crystal	space group	method	shortest I–neighbor distance in the first coordination shell [angstrom]	maximum first-shell I–neighbour separation r_max [angstrom]
Ti2Br3ClI2	#6	HSE06+D3	2.716	2.824